Calculated properties

Q: What does PBE give for Ag2CuSn in Pm?
A: The shortest distance from Ag to its first shell of neighbours is 2.786 Å and the longest distance from Ag to its first shell of neighbours is 3.286 Å.